Calculated properties

GaGdO3 in #12; HSE06 (remark: doubtful: the cell and its end members may not have kept one structure); E_mix (ref. Ga2O3 and Gd2O3, both C2/m): 137.6 meV atom⁻¹
Ga3GdO6 in #12; PBEsol (remark: doubtful: the cell and its end members may not have kept one structure); E_mix (ref. Ga2O3 and Gd2O3, both C2/m): 74.51 meV atom⁻¹